r²SCAN gives UAu2Al2 [P-3m1] an average volume per atom of 22.0 Å³/atom. r²SCAN predicts that TiNi6Ga [P4/mmm] has an average volume per atom of 11.2 Å³/atom.